First-principles data

At the hybrid DFT (HSE06) level, the complex formed by a substitutional phosphorus impurity at the silicon site and a substitutional nitrogen impurity at the oxygen site in HfSiO4 in I41/amd, #141 (charge +1, spin 1/2, about Cs symmetry, nucleus: Si with 4 O at 1.62 to 1.63 Å, 4.05 Å from the atom with the most spin) (remark: the isotropic part lacks core polarization) shows a principal ²⁹Si hyperfine value (smallest in size) of 0.67 MHz, a principal ²⁹Si hyperfine value (middle in size) of 1.20 MHz and a principal ²⁹Si hyperfine value (largest in size) of 1.28 MHz.
At the hybrid DFT (HSE06) level, the complex formed by a substitutional scandium impurity at the silicon site and a substitutional phosphorus impurity at the silicon site in 4H-SiC (4H polytype, charge +1, spin 1/2, on the quasi-cubic site of Si and the quasi-cubic site of Si, about C1 symmetry, nucleus: Si with 4 C at 1.86 to 1.90 Å, 1.88 Å from the atom with the most spin) (remark: the isotropic part lacks core polarization) shows a principal ²⁹Si hyperfine value (smallest in size) of 25.9 MHz, a principal ²⁹Si hyperfine value (middle in size) of 26.9 MHz and a principal ²⁹Si hyperfine value (largest in size) of 27.8 MHz.
At the hybrid DFT (HSE06) level, the complex formed by a nickel interstitial and a substitutional zinc atom in Si (charge 0, spin 1, about C3v symmetry, nucleus: Si with 3 Si at 2.34 to 2.36 Å, 1 Ni at 2.49 Å and 1 Zn at 2.51 Å, 2.49 Å from the atom with the most spin, mean of 3 alike) (remark: the ground state is unsure; the isotropic part lacks core polarization) shows a principal ²⁹Si hyperfine value (smallest in size) of -34.6 MHz, a principal ²⁹Si hyperfine value (middle in size) of -34.7 MHz and a principal ²⁹Si hyperfine value (largest in size) of -62.4 MHz.
According to hybrid DFT (HSE06), the complex formed by a substitutional silicon impurity at the gallium site and a substitutional calcium impurity at the gallium site in beta-Ga2O3 (charge +1, spin 1/2, on the Ga site with 4 O at a mean 1.84 Å and the Ga site with 6 O at a mean 2.00 Å, about C1 symmetry, nucleus: Si with 4 O at 1.62 to 1.66 Å, part of the defect, 4.82 Å from the atom with the most spin) (remark: the isotropic part lacks core polarization) has a principal ²⁹Si hyperfine value (smallest in size) of -0.17 MHz, a principal ²⁹Si hyperfine value (middle in size) of 0.21 MHz and a principal ²⁹Si hyperfine value (largest in size) of 0.22 MHz.